DFT results

Formula  Symmetry  Method  Result
BaSrCa4O6  C2/m  hybrid DFT (HSE06)  calculated band gap 4.4 eV
ZrNbO4  I-4m2  EV93  density of states within about 0.2 eV of the Fermi level 0.810 states/eV per atom